DFT results

rev-vdW-DF2//r²SCAN+rVV10 predicts that the reaction O-H* + SiH2(NEt2)2 → O-SiH(NEt2)2* + H2 (SiH2(NEt2)2 = bis(diethylamino)silane) on amorphous SiO2 with 4.1 OH per nm² (1.45 nm² cell) (remark: r2SCAN+rVV10 missed its lab check on barriers; one patch of a glass that a learned potential made; the slab has a lower form) has a ΔE‡ relative to the separated reactants of 0.25 eV.